DFT results

When the etch step (*Si)GeH(OH)2 → *Si(OH) + GeH(OH)(g) (GeH(OH) leaving) on Si(111), with one H on each top Si atom (1.15 nm² cell) is calculated with HSE06-D3(BJ)//r2SCAN+rVV10 (remark: its k-points omit Γ, so the gap may be too wide), the lowest unoccupied level of the slab (after the step, with any gaseous product gone, relative to vacuum) is -3.39 eV.